DFT results

Calculations on the V-Al compound V₂Al (#136) (biaxial ε∥ = -1.2%, (001) plane) with PBE yield a DOS within ~0.4 eV of EF of 0.986 states/eV per atom, an elastic strain energy of 3.916 meV per atom and an average in-plane stress (tensile positive) of -3.687 GPa. With PBEsol, we obtain for the tantalum niobium tungsten oxide TaNb₂WO₈ (#35) a DOS within ~0.4 eV of EF of 0.409 states/eV per atom. Calculations on Sr₂MnO₃Cl (#129) (antiferromagnetic order between adjacent (100) planes) with LDA (remark: doubtful) yield a DOS within ~0.4 eV of EF of 0.199 states/eV per atom. With r2SCAN, we obtain for the Fe-Ni-Pt compound Fe₃Ni₅Pt₈ (#38) a DOS within ~0.4 eV of EF of 0.864 states/eV per atom, a spin polarization P close to the Fermi level of -57.53 % and a maximum atom-resolved spin moment of 3.326 Bohr magnetons. With r2SCAN, we obtain for Pb₂Si₆C₅Ge₃ (#156) a DOS within ~0.4 eV of EF of 0.237 states/eV per atom. Calculations on Co2Pd3Si10 (I4/mmm) (-0.8% biaxial strain in the (001) plane) with PBEsol yield a DOS within ~0.4 eV of EF of 0.270 states/eV per atom, an elastic strain energy of 0.624 meV per atom and an average in-plane stress (tensile positive) of -0.891 GPa. Calculations on the Co-Ag-Pd compound Co₂AgPd (#10) (non-spin-polarized) with PBE yield a DOS within ~0.4 eV of EF of 2.087 states/eV per atom. With LDA, we obtain for the titanium molybdenum tantalum telluride TiMo₂TaTe₈ (#25) a DOS within ~0.4 eV of EF of 0.631 states/eV per atom. Calculations on the hafnium niobium sulfide HfNb₃S₈ (#123) (5 GPa) with PBEsol (remark: doubtful) yield a DOS within ~0.4 eV of EF of 0.980 states/eV per atom. With rev-vdW-DF2, we obtain for ordered Si₁.₅Ge₀.₅C (#186) (remark: doubtful: the average over energy may be far from the value at the Fermi level itself, and can even change the other way) a DOS within ~0.4 eV of EF of 0.271 states/eV per atom. With PBE+D3(BJ), we obtain for Sb₁₆Te₃ (#166) (+3% equibiaxial strain in (0001), other strain components zero) a DOS within ~0.4 eV of EF of 0.203 states/eV per atom, an elastic strain energy of 19.24 meV per atom and an average in-plane stress (tensile positive) of 3.231 GPa. With PBE, we obtain for Pb3C2Ge (Cmc21) a DOS within ~0.4 eV of EF of 0.381 states/eV per atom. Calculations on the strontium chromium nitride Sr₃CrN₃ (#176) (+2% strain applied along the [11̄00] axis) with PBEsol yield a DOS within ~0.4 eV of EF of 0.261 states/eV per atom. Calculations on YScTa₂Ga₄As₄ (#21) with PW91 yield a DOS within ~0.4 eV of EF of 0.431 states/eV per atom. With rev-vdW-DF2, we obtain for the tungsten molybdenum rhenium telluride W₂MoReTe₈ (#25) a DOS within ~0.4 eV of EF of 0.233 states/eV per atom. Calculations on SbB3N4 (Amm2) with rVV10 yield a DOS within ~0.4 eV of EF of 0.231 states/eV per atom. With PBE, we obtain for the copper aluminum molybdenum sulfide CuAlMo₂S₈ (#3) a DOS within ~0.4 eV of EF of 0.545 states/eV per atom. With SCAN, we obtain for the tantalum vanadium germanide Ta₃V₇Ge₆ (#189) a DOS within ~0.4 eV of EF of 0.619 states/eV per atom. With GFN1-xTB (tight binding), we obtain for ordered TiMoS₁.₅Se₂.₅ (#156) (remark: doubtful: it relaxed to a cell whose proportions differ from the given one's by over 8%) a DOS within ~0.4 eV of EF of 0.597 states/eV per atom. Calculations on the Co-Cu-Al compound CoCu₃Al₈ (#5) with PBE yield a DOS within ~0.4 eV of EF of 0.381 states/eV per atom. With GFN1-xTB (tight binding), we obtain for TaW₃S₂Se₆ (#6) a DOS within ~0.4 eV of EF of 0.273 states/eV per atom, a modulus of rigidity (Hill average) of 33.79 GPa and an isotropic Young's modulus in the Voigt–Reuss–Hill (VRH) scheme of 84.61 GPa. Calculations on ordered Hf₀.₅Zr₀.₅As₂ (#31) with rSCAN yield a DOS within ~0.4 eV of EF of 0.148 states/eV per atom. Calculations on Nb4CN3 (Pmm2) with TPSS yield a DOS within ~0.4 eV of EF of 0.316 states/eV per atom. Calculations on the Hf-Zr-V-Re compound HfZrVRe₃ (#186) (biaxial ε∥ = +1.5%, (0001) plane) with PBEsol yield a DOS within ~0.4 eV of EF of 0.787 states/eV per atom, an elastic strain energy of 9.698 meV per atom and an average in-plane stress (tensile positive) of 6.169 GPa. With PBE, we obtain for Ti4CoAl7 (Pmmm) (remark: not the ground state) a DOS within ~0.4 eV of EF of 0.667 states/eV per atom, a spin polarization P close to the Fermi level of -9.68 % and a maximum atom-resolved spin moment of 1.021 Bohr magnetons. Calculations on Ni4GeSi3 (P21) with optB88-vdW yield a DOS within ~0.4 eV of EF of 0.320 states/eV per atom. With PBEsol, we obtain for the Sr-Eu compound SrEu (#65) a DOS within ~0.4 eV of EF of 2.192 states/eV per atom, a modulus of rigidity (Hill average) of 8.44 GPa, an isotropic Young's modulus in the Voigt–Reuss–Hill (VRH) scheme of 21.05 GPa and a maximum atom-resolved spin moment of 7.114 Bohr magnetons. With PBEsol, we obtain for NbWV2Ge8 (Pmmm) a DOS within ~0.4 eV of EF of 0.373 states/eV per atom. With LAK, we obtain for the Ta-Mo-Co compound Ta₂MoCo₉ (#160) (biaxial ε∥ = +1.6%, (0001) plane) a DOS within ~0.4 eV of EF of 0.778 states/eV per atom. Calculations on NbW₃Se₆Te₂ (#6) (+1.6% strain applied along the [010] axis) with optB88-vdW (remark: doubtful) yield a DOS within ~0.4 eV of EF of 0.273 states/eV per atom. Calculations on the Pt-Cu-Al compound PtCu₃Al₈ (#21) (biaxial ε∥ = -3%, (100) plane) with LDA yield a DOS within ~0.4 eV of EF of 0.391 states/eV per atom. Calculations on HfSiCSn (P3m1) (on the lattice of GeSiCSn) with PBE yield a DOS within ~0.4 eV of EF of 0.460 states/eV per atom.